{"formula": "Ag₂In", "sg": "P6̄m2, no. 187", "case": "Zn_{In} (site 1 of 3), 1 of 16 replaced", "xc": "r2SCAN meta-GGA", "remark": "doubtful", "density of states within about 0.4 eV of the Fermi energy [states/eV per atom]": 0.244}
{"formula": "Fe₂Hf₃Si₄", "sg": "C2/m, no. 12", "xc": "MVS", "density of states within about 0.4 eV of the Fermi energy [states/eV per atom]": 0.481}
{"formula": "Fe₃Pt₄Cu", "sg": "P4/mmm, no. 123", "xc": "WC", "density of states within about 0.4 eV of the Fermi energy [states/eV per atom]": 0.748, "spin polarization around the Fermi energy [%]": -23.23, "maximum site-projected spin moment [μ_B]": 2.922}
{"formula": "ScPd5In2", "sg": "I4/mmm", "case": "neutral In-on-Sc antisite, 32-atom cell", "xc": "r2SCAN meta-GGA", "density of states within about 0.4 eV of the Fermi energy [states/eV per atom]": 0.319}
{"formula": "Ni₃In₂Se₂ shandite", "case": "N_{Se}, 1 of 8 replaced", "xc": "r2SCAN meta-GGA", "density of states within about 0.4 eV of the Fermi energy [states/eV per atom]": 0.448}
{"formula": "Ti₃Mn₄Cr", "sg": "Im3̄m, no. 229", "xc": "DFT-LDA", "density of states within about 0.4 eV of the Fermi energy [states/eV per atom]": 0.793}
{"formula": "Hf2NbCr2C5", "sg": "R3m", "xc": "r2SCAN meta-GGA", "density of states within about 0.4 eV of the Fermi energy [states/eV per atom]": 0.298, "spin polarization around the Fermi energy [%]": 40.40, "maximum site-projected spin moment [μ_B]": 2.137}
{"formula": "UTl3", "sg": "Pm-3m", "case": "Hf substituting for U, 1 in 8", "xc": "MVS", "density of states within about 0.4 eV of the Fermi energy [states/eV per atom]": 0.455, "spin polarization around the Fermi energy [%]": 2.89, "net spin magnetisation per cell [μ_B]": 2.599, "maximum site-projected spin moment [μ_B]": 2.833}